Calculated properties

crystal, space group, experiment, functional, remark, formation energy [eV atom⁻¹]
InB2P3, Cmcm, -, rev-vdW-DF2, -, 0.18
cubic titanium dioxide, Fm-3m, TiO2 (phase not stated): formation enthalpy -944.7 kJ/mol (298 K), r2SCAN, -, -3.05
NaH4GaO4, P2/m, -, PBE+D3(BJ), -, -1.34
LaSbN2Br2, Pmm2, -, PET-OMat-S (machine-learned potential), doubtful: it includes the strain energy of another functional's geometry, -0.60
Au2WS4, Ima2, -, rev-vdW-DF2, -, -0.05
Ag2In3, C2/m, -, r²SCAN+rVV10, doubtful: it includes the strain energy of another functional's geometry, 0.01
PbGe2SeTe2, P3m1, -, PBEsol, -, -0.22
Ga2AlP3, Cm, -, PBE+D3, doubtful: it includes the strain energy of another functional's geometry, -0.50
Pb3SeO6, Cmcm, -, LDA, -, -1.03
KYAg8, C2/m, -, r²SCAN+SOC, doubtful: it includes the strain energy of another functional's geometry, 0.02
Na3Li2CoF8, R-3m, -, PBE+U, -, -2.80
Sc5InN6, C2/m, -, PBE, -, -1.52
Ag2AuSn, Pm, -, MACE-MPA-0 (machine-learned potential), -, -0.06
SrPd2PAs, P4mm, -, r2SCAN, doubtful: it includes the strain energy of another functional's geometry, -0.84
K2La2Hf3O10, I4/mmm, -, PBE, -, -3.19
Pb3C2Ge, P21, -, PET-MAD-S 1.6 (machine-learned potential), -, 1.11
Ba3Hf3Al2O2, P-4m2, -, PBE, -, -0.72
BiPb2TaO6, Fm-3m, -, PBE, doubtful: it includes the strain energy of another functional's geometry, -1.59
Y3GaC, Pm-3m, -, PBEsol, -, -0.52
Ti3WSi8, Cm, -, LDA, doubtful: it includes the strain energy of another functional's geometry, -0.49
ordered In0.5Ga0.5Te, P-6m2, -, r²SCAN+D4, doubtful: it includes the strain energy of another functional's geometry, -0.42
SnGe4Si, P21, -, PBE, doubtful: it includes the strain energy of another functional's geometry, 0.05
SnGe4SiN8, C2/m, -, PET-OMAD-S (machine-learned potential), -, -0.22
TiNbAl6, C2/m, -, PET-OMat-S (machine-learned potential), -, -0.41